{"compound": "orthorhombic Nb3HfV2GeSi2", "space_group": "Amm2", "method": "DFT (PBEsol)", "atomic volume [A^3/atom]": 15.6}
{"compound": "monoclinic Na2Li2IrO4", "space_group": "C2/m", "system": "neutral oxygen vacancy defect (VO) (3-fold site), 27-site supercell, all Δμ = 0 relative to the elemental phases", "method": "DFT (PBEsol)", "defect formation energy [eV]": 3.55}
{"compound": "orthorhombic Ba2SiO4", "space_group": "Pnma", "system": "substitutional antimony on the silicon site (SbSi), 1 in every 4 substituted", "method": "HISS", "calculated energy gap between occupied and unoccupied states [eV]": 2.333, "total spin magnetic moment of the cell [μB]": 1, "largest on-site spin moment [μB]": 0.244}
{"compound": "orthorhombic Sr2ZnPAs", "space_group": "Cmc2_1", "method": "hybrid DFT (HSE06)", "calculated bandgap energy [eV]": 1.23}
{"compound": "hexagonal PtAs", "space_group": "P6_3/mmc", "method": "r2SCAN+D3(BJ)", "remark": "doubtful: it includes the strain energy of another functional's geometry", "enthalpy of formation [eV atom⁻¹]": -0.26}
{"compound": "orthorhombic MgCN2", "space_group": "Pnma", "system": "(010)-oriented surface, slab thickness = 6.5 Å", "method": "DFT (LDA)", "conduction band minimum below the vacuum level [eV]": 2.24}
{"compound": "monoclinic Ti", "space_group": "C2/m", "system": "substitutional tantalum impurity (TaTi) (site 1 of 2), 1 in every 36 substituted", "method": "OFR2", "electronic DOS in a window of about ±0.4 eV centered on the Fermi energy [states/eV per atom]": 1.365}
{"compound": "orthorhombic Gd3Pd3Cd2Sn", "space_group": "Amm2", "method": "hybrid DFT (HSE06)", "net magnetic moment μ [Bohr magnetons per atom]": 2.49}
{"compound": "tetragonal V6Hg2N", "space_group": "P4/mmm", "method": "DFT (r2SCAN)", "atomic volume [A^3/atom]": 13.6}
{"compound": "monoclinic CdAl4SbAs3Se", "space_group": "Pm", "method": "B1WC", "median energy of optical excitations [eV]": 5.046}
{"compound": "trigonal Ni3Cu2Al", "space_group": "P-3m1", "method": "PET-OMat-S (machine-learned potential)", "enthalpy of formation [eV atom⁻¹]": -0.26}
{"compound": "Ba5Nb4O15", "space_group": "P-3m1", "system": "Ga substituting for Nb (3-fold site), 1 in 4", "method": "r2SCAN+rVV10", "remark": "doubtful: it includes the strain energy of another functional's geometry", "substitution energy E_sub [eV]": 7.37}